Calculated properties

| Compound | Space group | Case | Functional | Average volume per atom [Å3/atom] |
|---|---|---|---|---|
| hexagonal ordered AlSe0.5S0.5 | P-6m2 | under biaxial strain of +1.5% in the (0001) plane | PBE+D3(BJ) | 23.4 |